orthorhombic InCd<sub>3</sub>Rh<sub>2</sub> (No. 69) by r2SCAN meta-GGA (remark: doubtful: the reference from which the result counts may be unsound) -> mixing enthalpy with respect to I4/mcm RhIn<sub>2</sub> and I4/mcm RhCd<sub>2</sub> -47.25 meV/atom